First-principles data

r²SCAN predicts that ordered Ta2.5Nb0.5Pt [P-4m2, no. 115] has a 5d-projected local density of states at the Fermi level per eV per tantalum atom of 1.13, a 4d-projected local density of states at the Fermi level per eV per niobium atom of 1.41 and a 5d-projected local density of states at the Fermi level per eV per platinum atom of 0.54. r²SCAN gives Ta4Nb5Mo [P4/mmm, no. 123] a 5d-projected local density of states at the Fermi level per eV per tantalum atom of 1.10, a 4d-projected local density of states at the Fermi level per eV per niobium atom of 1.05 and a 4d-projected local density of states at the Fermi level per eV per molybdenum atom of 0.72. r²SCAN predicts that Ca2ScIrO6 [C2/m, no. 12] has a 3d-projected local density of states at the Fermi level per eV per calcium atom of 0.034, a 3d-projected local density of states at the Fermi level per eV per scandium atom of 0.077, a 5d-projected local density of states at the Fermi level per eV per iridium atom of 1.52 and a 2p-projected local density of states at the Fermi level per eV per oxygen atom of 0.17. r²SCAN predicts that Zr5Fe3 [P4/mmm] has a 4d-projected local density of states at the Fermi level per eV per zirconium atom of 0.80 and a 3d-projected local density of states at the Fermi level per eV per iron atom of 0.99. r²SCAN gives YCo2Rh2B4 [P4_2mc, no. 105] a 4d-projected local density of states at the Fermi level per eV per yttrium atom of 0.27, a 3d-projected local density of states at the Fermi level per eV per cobalt atom of 0.50, a 4d-projected local density of states at the Fermi level per eV per rhodium atom of 0.29 and a 2p-projected local density of states at the Fermi level per eV per boron atom of 0.15. r²SCAN predicts that Sc8C4N [R-3m, no. 166] has a 3d-projected local density of states at the Fermi level per eV per scandium atom of 0.25, a 2p-projected local density of states at the Fermi level per eV per carbon atom of 0.051 and a 2p-projected local density of states at the Fermi level per eV per nitrogen atom of 0.022. r²SCAN gives Ti2CoAs [P2_1/m, no. 11] a 3d-projected local density of states at the Fermi level per eV per titanium atom of 0.81, a 3d-projected local density of states at the Fermi level per eV per cobalt atom of 0.59, a 4s-projected local density of states at the Fermi level per eV per arsenic atom of 0.008 and a 4p-projected local density of states at the Fermi level per eV per arsenic atom of 0.12. r²SCAN predicts that LiIr3 [Imm2, no. 44] has a 5d-projected local density of states at the Fermi level per eV per iridium atom of 0.80. r²SCAN predicts that Zr2NbMoC4 [R3m, no. 160] has a 4d-projected local density of states at the Fermi level per eV per zirconium atom of 0.21, a 4d-projected local density of states at the Fermi level per eV per niobium atom of 0.49, a 4d-projected local density of states at the Fermi level per eV per molybdenum atom of 0.65 and a 2p-projected local density of states at the Fermi level per eV per carbon atom of 0.15. r²SCAN predicts that Zr2RhSi [Pmc2_1, no. 26] has a 4d-projected local density of states at the Fermi level per eV per zirconium atom of 1.02, a 4d-projected local density of states at the Fermi level per eV per rhodium atom of 0.58 and a 3p-projected local density of states at the Fermi level per eV per silicon atom of 0.18. r²SCAN gives LaPdCu [C2/m, no. 12] a 5d-projected local density of states at the Fermi level per eV per lanthanum atom of 1.04, a 4f-projected local density of states at the Fermi level per eV per lanthanum atom of 0.087, a 4d-projected local density of states at the Fermi level per eV per palladium atom of 0.14 and a 3d-projected local density of states at the Fermi level per eV per copper atom of 0.075. r²SCAN gives ZrTiSn [P4/nmm, no. 129] a 4d-projected local density of states at the Fermi level per eV per zirconium atom of 0.75, a 3d-projected local density of states at the Fermi level per eV per titanium atom of 0.70, a 5s-projected local density of states at the Fermi level per eV per tin atom of 0.003 and a 5p-projected local density of states at the Fermi level per eV per tin atom of 0.080. r2SCAN+rVV10 gives CuSbTe3 [P21/m] a 3d-projected local density of states at the Fermi level per eV per copper atom of 0.22, a 5s-projected local density of states at the Fermi level per eV per antimony atom of 0.036, a 5p-projected local density of states at the Fermi level per eV per antimony atom of 0.13, a 5s-projected local density of states at the Fermi level per eV per tellurium atom of 0.016 and a 5p-projected local density of states at the Fermi level per eV per tellurium atom of 0.44. r²SCAN gives W4Cr2Al3C3 [C2/c, no. 15] a 5d-projected local density of states at the Fermi level per eV per tungsten atom of 0.66, a 3d-projected local density of states at the Fermi level per eV per chromium atom of 0.63, a 3p-projected local density of states at the Fermi level per eV per aluminum atom of 0.10 and a 2p-projected local density of states at the Fermi level per eV per carbon atom of 0.092. r²SCAN predicts that PdAlO2 [R-3m, no. 166] has a 4d-projected local density of states at the Fermi level per eV per palladium atom of 0.32, a 3p-projected local density of states at the Fermi level per eV per aluminum atom of 0.002 and a 2p-projected local density of states at the Fermi level per eV per oxygen atom of 0.026. r²SCAN gives YAg7Ga5 [Imm2, no. 44] a 4d-projected local density of states at the Fermi level per eV per yttrium atom of 0.89, a 4d-projected local density of states at the Fermi level per eV per silver atom of 0.048, a 4s-projected local density of states at the Fermi level per eV per gallium atom of 0.065 and a 4p-projected local density of states at the Fermi level per eV per gallium atom of 0.26. r²SCAN gives Nb3GaCN [P-3m1, no. 164] a 4d-projected local density of states at the Fermi level per eV per niobium atom of 0.61, a 4s-projected local density of states at the Fermi level per eV per gallium atom of 0.029, a 4p-projected local density of states at the Fermi level per eV per gallium atom of 0.14, a 2p-projected local density of states at the Fermi level per eV per carbon atom of 0.073 and a 2p-projected local density of states at the Fermi level per eV per nitrogen atom of 0.16. r²SCAN gives NiPtP [P21/m] a 3d-projected local density of states at the Fermi level per eV per nickel atom of 0.43, a 5d-projected local density of states at the Fermi level per eV per platinum atom of 0.17 and a 3p-projected local density of states at the Fermi level per eV per phosphorus atom of 0.25. r²SCAN gives BaNi10P6 [Cmce, no. 64] a 5d-projected local density of states at the Fermi level per eV per barium atom of 0.31, a 3d-projected local density of states at the Fermi level per eV per nickel atom of 0.51 and a 3p-projected local density of states at the Fermi level per eV per phosphorus atom of 0.42. r²SCAN gives Pd3AuAl4 [R3] a 4d-projected local density of states at the Fermi level per eV per palladium atom of 0.12, a 5d-projected local density of states at the Fermi level per eV per gold atom of 0.068 and a 3p-projected local density of states at the Fermi level per eV per aluminum atom of 0.19. r²SCAN gives Li2La2Si3 [Cmcm, no. 63] a 5d-projected local density of states at the Fermi level per eV per lanthanum atom of 0.23, a 4f-projected local density of states at the Fermi level per eV per lanthanum atom of 0.043 and a 3p-projected local density of states at the Fermi level per eV per silicon atom of 0.11. r2SCAN+rVV10 predicts that Mg2In3Bi4 [C2/m, no. 12] has a 5s-projected local density of states at the Fermi level per eV per indium atom of 0.12, a 5p-projected local density of states at the Fermi level per eV per indium atom of 0.16, a 6s-projected local density of states at the Fermi level per eV per bismuth atom of 0.025 and a 6p-projected local density of states at the Fermi level per eV per bismuth atom of 0.42. r²SCAN gives BaCa2Ga2Al2 [R-3m, no. 166] a 5d-projected local density of states at the Fermi level per eV per barium atom of 0.85, a 3d-projected local density of states at the Fermi level per eV per calcium atom of 0.42, a 4s-projected local density of states at the Fermi level per eV per gallium atom of 0.022, a 4p-projected local density of states at the Fermi level per eV per gallium atom of 0.17 and a 3p-projected local density of states at the Fermi level per eV per aluminum atom of 0.46. r²SCAN gives La2Ni5Ir5 [Pmmm, no. 47] a 5d-projected local density of states at the Fermi level per eV per lanthanum atom of 0.18, a 4f-projected local density of states at the Fermi level per eV per lanthanum atom of 0.070, a 3d-projected local density of states at the Fermi level per eV per nickel atom of 0.80 and a 5d-projected local density of states at the Fermi level per eV per iridium atom of 0.86.